A Ga atom (with a share of the trapped electrons; neighbours O at 1.89, 1.89 and 1.93 Å; H at 2.02 Å; nearest metal In at 2.70 Å; 1.59 Å from the defect) at an O vacancy holding one H (charge -1; as H on metal; the missing O was bonded to 1 In and 2 Ga; nearest metals Ga at 1.6 Å, Ga at 2.0 Å, In at 2.2 Å, Ga at 3.3 Å and Ga at 3.3 Å) in amorphous In-Ga oxide (In:Ga = 1:5) was studied in HSE06 on r2SCAN geometries (remark: such values missed their lab check; a learned potential made the glass; metals trap two of the electrons, and in HSE06 such forms are almost never as stable as charge +1), where its ⁷¹Ga quadrupole coupling C_Q (eQV_zz/h) equals 25.4 MHz and its electric-field-gradient (EFG) asymmetry η equals 0.12. Within HSE06 on r2SCAN geometries, a Ga atom (bonded to 4 O; 3.05 Å from the defect) at an O vacancy holding one H (charge +1; as H on metal; the missing O was bonded to 1 In and 2 Zn; nearest metals Zn at 1.9 Å, In at 1.9 Å, Zn at 1.9 Å, Ga at 3.5 Å and Ga at 3.7 Å) in amorphous oxide with a metal composition of In:Ga:Zn = 1:2:1 (remark: such values missed their lab check; a learned potential made the glass; includes a lasting rearrangement of the glass; the sign means little, as η is near 1) is found to have a ⁷¹Ga quadrupole coupling C_Q (eQV_zz/h) of -21.0 MHz.